Computed values

When CdAgSb(1 1 0) (space group F-43m, #216) (6.9 Å slab) is calculated with PBE, the near-Fermi-level density of states (DOS, window half-width ≈ 0.2 eV) is 0.401 states/eV per atom.
When AlGaN<sub>2</sub>(1 0 0) (space group Pmn2<sub>1</sub>, #31) (6.3 Å slab) is calculated with PBE+D3(BJ), the ionization potential (IP) is 5.91 eV.
We ran PET-OMAD-S+D3(BJ) (machine-learned potential) on a two-dimensional crystal of GaInS<sub>2</sub> (space group R3m, #160) (2-layer) and found that its cleavage energy E<sub>cl</sub> is 0.45 J/m^2.
When Sn<sub>2</sub>Ni<sub>2</sub>Pd<sub>4</sub>Ge (space group Pm, #6) is calculated with PBEsol, the near-Fermi-level density of states (DOS, window half-width ≈ 0.4 eV) is 0.367 states/eV per atom.